First-principles data

Within r²SCAN, Mg5Tl (Cm) is found to have a theoretical density of 3.86 g/cm³, an energy above the convex hull of competing phases of 43 meV/atom, an energy of cohesion of 1.76 eV per atom and a N(E_F) of 0.38 per eV per atom.
rock-salt BaS (Fm-3m) was studied in GGA-PBE, where its theoretical density equals 4.23 g/cm³, its energy above the convex hull of competing phases equals -743 meV/atom and its energy of cohesion equals 4.60 eV per atom. Experiment gives it a density of 4.25 g/cm³ (given as specific gravity) and a cohesive energy of 918 kJ/mol (heats of formation).
TlCdCl3 (Pnma) was studied in r²SCAN, where its theoretical density equals 5.27 g/cm³, its energy above the convex hull of competing phases equals -26 meV/atom and its energy of cohesion equals 2.74 eV per atom. As measured, TlCdCl3 (phase not stated) has a density of 5.31 g/cm³.
Within r²SCAN+U, BeAlCrO4 (Pnma) is found to have a theoretical density of 4.21 g/cm³ and an energy above the convex hull of competing phases of 16 meV/atom.